Simulation summary

## rhombohedral PbGeO3 (R32, rhombohedral)
DFT-PBE results
formation energy: -1.18 eV/atom